| Crystal | Symmetry | Theory | Remark | Result |
|---|---|---|---|---|
| UPaNa<sub>2</sub>Se<sub>4</sub> | P2/m, no. 10 | r²SCAN+rVV10 | - | volume 26 Å³ per atom |
| Li3DyBi2S6 | C2/m | r²SCAN | - | nearest neighbours (Li–S) 2.71 Å; nearest neighbours (Dy–S) 2.75 Å; nearest neighbours (Bi–S) 2.80 Å |
| Sr3Rh4Sb4 | Immm | r²SCAN | - | colour CIELAB (L*) 74; colour CIELAB (a*) 3; colour CIELAB (b*) 5; colour CIELAB (C*) 6 |
| Pu<sub>2</sub>Na<sub>2</sub>O<sub>7</sub> | C2/m, no. 12 | r²SCAN+U | - | electrons per atom (filled shells, Pu 6d) 1.5; band centre from the valence band top (filled shells, Pu 6d) -3.82 eV; electrons per atom (filled shells, Pu 5f) 4.8; band centre from the valence band top (filled shells, Pu 5f) -1.76 eV; electrons per atom (filled shells, O 2p) 4.5; band centre from the valence band top (filled shells, O 2p) -2.86 eV |
| YGdO<sub>2</sub> | R-3m, no. 166 | r²SCAN | - | log moment slope with log volume 0.02; hydrostatic bulk modulus 108 GPa |
| AlIn<sub>2</sub>Sc | P4/mmm, no. 123 | r²SCAN | - | absorption of a small sphere in water (400 to 700 nm) 12 μm²/μm³; absorption of a small sphere in water (700 to 1350 nm) 3.7 μm²/μm³ |
| Pt<sub>2</sub>Sc<sub>7</sub>Se<sub>2</sub> | Imm2, no. 44 | r²SCAN | - | nearest neighbours (Sc–Pt) 2.65 Å; nearest neighbours (Sc–Se) 2.77 Å |
| SnAg<sub>6</sub>Te<sub>4</sub> | Fmm2, no. 42 | r²SCAN+rVV10 | - | volume 25 Å³ per atom |
| Tl<sub>3</sub>PaPo<sub>4</sub> | Cmmm, no. 65 | r²SCAN+rVV10 | - | electrons per atom (filled shells, Tl 6p) 1.1; band centre from the valence band top (filled shells, Tl 6p) -3.60 eV; electrons per atom (filled shells, Po 6p) 4.1; band centre from the valence band top (filled shells, Po 6p) -2.28 eV |
| FeCoIr3 | R3m | r²SCAN | - | sizes of spin moments (with spin-orbit coupling, Fe) 3.02 μB; sizes of spin moments (with spin-orbit coupling, Co) 2.02 μB; net spin moment (with spin-orbit coupling) 0.90 μB per formula unit |
| C36H29N3O8 | P1 | r²SCAN+rVV10 | - | calculated band gap 1.6 eV |
| PtIr<sub>4</sub>Rh<sub>4</sub> | I4/mmm, no. 139 | r²SCAN | metallic, and in good metals electrons carry most of the heat | bulk over shear modulus 1.75; longitudinal sound speed 5.63 km/s; transverse sound speed 3.21 km/s; mean sound speed 3.57 km/s; Debye temperature 439 K; minimum lattice thermal conductivity 1.1 W/(m K) |